Calculated properties

Calculations on Mo5Sn [Cmmm, orthorhombic] with hybrid DFT (HSE06) yield a density of states within about 0.2 eV of the Fermi level of 0.766 states/eV per atom. Calculations on Mg4Ga2AsPN8 [Pm, monoclinic] with DFT (r2SCAN) yield a density of 4.150 g/cm³, a mean distance to the nearest neighbour of 1.828 Å, a lattice constant a of 5.127 Å, a lattice constant b of 6.236 Å, a lattice constant c of 5.690 Å and a β of the conventional cell of 90.07 °. Calculations on MgZn5CdSe7 [Cm] with MACE-MPA-0 (machine-learned potential) yield a volume of 25.0 Å³/atom. With hybrid DFT (HSE06), we obtain for LaYCu2Ga6 [Amm2, orthorhombic] a density of states within about 0.2 eV of the Fermi level of 0.220 states/eV per atom. With r²SCAN+D3(BJ), we obtain for CdGeN2 [R3m] a density of 6.576 g/cm³, a mean distance to the nearest neighbour of 1.919 Å, a lattice constant a of 3.281 Å, a lattice constant c of 17.32 Å and a mean distance from the Cd site to its 4 nearest neighbours of 2.194 Å. Calculations on Cd5Hg2S6Se [Imm2, orthorhombic] with DFT (r2SCAN) yield a calculated band gap of 0.67 eV. Calculations on SiSSe [Ima2, orthorhombic] (at 2 GPa) with HSE06+D3 yield a calculated smallest direct gap of 3.508 eV. With hybrid DFT (HSE06), we obtain for ZnSnTeO6 [P312, trigonal] a calculated band gap of 3.24 eV.